Calculated properties

Compound & Space group & System & Functional & Remark & Result \\
\hline
Al5As3Se3 & Cm & carriers: holes & PBEsol, with HSE06's band energies & not converged & full-matrix-element hole mobility along the axis where it is largest 24 cm²/Vs \\
AuTl2Bi & Cmcm, no. 63 & - & r2SCAN+rVV10 & - & shear modulus 5 GPa; Young's modulus 15 GPa \\
CaGe6N8 & Imm2, no. 44 & - & DFT-r2SCAN & - & atomic volume 13.6 Å³ per atom \\
HgAsO3 & P-31m, no. 162 & - & DFT-HSE06 & - & calculated band gap 2.58 eV \\
Li2MgGeO4 & Pmn2_1, no. 31 & - & GIPAW in r2SCAN-L, on the structure from r2SCAN & - & δ(²⁵Mg) 39.3 ppm \\
Ag2ZnGeTeS3 & Cm, no. 8 & - & DFT-r2SCAN & - & shear modulus 19 GPa; Young's modulus 50 GPa \\
BaSnS2 & P21/c & - & r2SCAN+rVV10 & - & shear modulus 17 GPa; Young's modulus 44 GPa \\
CuIn2Se4 & I-4, no. 82 & - & r2SCAN+rVV10 & - & shear modulus 14 GPa; Young's modulus 37 GPa \\